Simulation summary

According to r2SCAN+rVV10, La6P5S (C2/m) has an EFG Vzz (S) of 0.03 ×10²¹ V/m².
At the r²SCAN level, BaZn2Al2 (I4/mmm) shows a rigidity modulus of 38.7 GPa, an E-modulus of 93.5 GPa, a transverse contraction ratio of 0.21, a volumetric mass density of 4.82 g/cc, a bulk modulus of 53.4 GPa and an A^U of 0.79.
At the r²SCAN level, Ni5Al6 (Immm) shows a Ni-3d N(EF) per eV per Ni atom of 0.48 and an Al-3p N(EF) per eV per Al atom of 0.26.
At the r2SCAN+rVV10 level, Sr3SnS4 (Pmmm) shows an effective mass of electrons of 0.23 mₑ.
According to r²SCAN, Mn2PtAu4 (C2/m) has a maximum ρλ over the transport axes of 13.7 ×10⁻¹⁶ Ω m² and a transport spin polarization of 51 %.
According to r²SCAN, La2NiAu3Ga4 (P-4m2) has a CIE 1976 lightness of 80, an a* (CIELAB colour) of -4, a b* value of 9 and a chroma (C*ab) of 10.
At the r²SCAN level, molybdenum(VI) oxide (P-1) shows an energy separation ΔE to the next valence band of 0.00 eV.
At the r²SCAN level, Ta4FePt (P4/mcc) shows an enthalpy of formation of -0.24 eV per atom.
According to r²SCAN, Sc4RhZn2Ga (R-3m) has a stiffness matrix element C11 of 168 GPa, a stiffness matrix element C12 of 69.0 GPa, a stiffness matrix element C13 of 51.7 GPa, a stiffness matrix element C33 of 192 GPa, a stiffness matrix element C44 of 45.8 GPa and a stiffness matrix element C14 of -18.2 GPa.
According to r²SCAN, ScZr4Pt5Sn5 (R3m) has an average Bader charge of Sc of 1.67 e, an average Bader charge of Zr of 1.76 e, an average Bader charge of Pt of -1.89 e and an average Bader charge of Sn of 0.15 e.
At the r2SCAN shifted to the HSE06 gap with spin–orbit coupling level, Cs2YbBr4 (I4/mmm) shows a calculated absorption onset energy minus bandgap of 0.26 eV, a direct absorption edge (α = 10 μm⁻¹) of 3.58 eV, a 589 nm absorption coefficient due to k-conserving transitions of 0.00 per μm and a theoretical maximum power conversion efficiency of a 0.5 μm thick solar cell from direct absorption of 11.0 %.
According to r²SCAN, Cu3S2F2 (P2_1/c) has a volume per atom of 15.5 A^3/atom.